[PBE] TaPbAsO₆ in P312: calculated density = 7.258 g/cm3, nearest-neighbor distance averaged over all atoms = 1.973 Å, unit-cell parameter a = 5.213 Å, c lattice constant = 5.434 Å, avg. NN distance at the Ta site (6 neighbors) = 2.006 Å
[MACE-MPA-0 (machine-learned potential)] ordered PbS₀.₅Se₀.₅ in P4/nmm, relaxed from the Pmn2_1 phase (remark: doubtful: it includes the strain energy of another functional's geometry): formation energy from the elements = -0.55 eV/atom